DFT results

- monoclinic HfO2, C-C pair (C_O–C_O), charge 0, on the O site with 4 Hf at 2.14 to 2.25 Å and the O site with 3 Hf at 2.04 to 2.14 Å, atom: Hf with 5 O at 2.02 to 2.42 Å and 2 C at 2.14 to 2.18 Å, 2.1 Å from the defect: HSE06 ΔSCF on r2SCAN geometries (remark: such values missed their lab check, which had only other elements; the frozen core may make Hf's shifts 10 to 20% too large) ΔEB(Hf 4f) relative to the perfect crystal -1.39 eV
- monoclinic HfO2(001)/amorphous SiO2 stack, Hf atom (bonded to 6 O at 1.94 to 2.58 Å; 2.3 Å from the defect's centre; 1.0 Å into the monoclinic HfO2 from the interface) at an O vacancy (charge 0; 2.6 Å into the monoclinic HfO2 from the interface) in a stack: PBEsol ΔSCF on HSE06 geometries (remark: atoms' shifts narrowly missed their lab check; one small model of the interface; the frozen core made Hf's shifts 21% too large in test molecules) ΔEB(Hf 4f) relative to the same atom in the defect-free system -0.40 eV, Hf 4f binding-energy shift excluding final-state screening, vs. the same atom with no defect -0.03 eV, final-state component of the Hf 4f CLS vs. the same atom in the defect-free cell -0.37 eV